Simulation summary

1. ZrSi2O6 (C2/c, #15), p-type carriers: r²SCAN + SOC Seebeck coefficient at 300 K (doping 1e+18 per cm³) 727 μV/K, Seebeck coefficient at 300 K (doping 1e+19 per cm³) 529 μV/K, Seebeck coefficient at 300 K (doping 1e+20 per cm³) 332 μV/K, Seebeck coefficient at 300 K (doping 1e+21 per cm³) 149 μV/K
2. InGa2N3 (Cc, #9), p-type carriers: r²SCAN + SOC (remark: The undoped crystal's own electrons and holes change the coefficient by 10 μV/K or more up to 10¹⁸ per cm³ at 900 K, and the second set's often at heavier doping and lower temperature too. Those values hang on the gap, and on giving electrons and holes the same relaxation time. r2SCAN usually makes a gap too narrow. HSE06 gives these bands a gap of 1.92 eV) Seebeck coefficient at 300 K (doping 1e+18 per cm³) 621 μV/K, Seebeck coefficient at 300 K (doping 1e+19 per cm³) 424 μV/K, Seebeck coefficient at 300 K (doping 1e+20 per cm³) 237 μV/K, Seebeck coefficient at 300 K (doping 1e+21 per cm³) 86 μV/K
3. Mg3(BO3)(OH)3 (P63/m), electrons: r²SCAN + SOC Seebeck coefficient at 300 K (doping 1e+18 per cm³) -461 μV/K, Seebeck coefficient at 300 K (doping 1e+19 per cm³) -267 μV/K, Seebeck coefficient at 300 K (doping 1e+20 per cm³) -103 μV/K, Seebeck coefficient at 300 K (doping 1e+21 per cm³) -21 μV/K
4. AgAlGeS4 (I-4, #82), electron carriers: r²SCAN + SOC Seebeck coefficient at 300 K (doping 1e+18 per cm³) -670 μV/K, Seebeck coefficient at 300 K (doping 1e+19 per cm³) -472 μV/K, Seebeck coefficient at 300 K (doping 1e+20 per cm³) -277 μV/K, Seebeck coefficient at 300 K (doping 1e+21 per cm³) -108 μV/K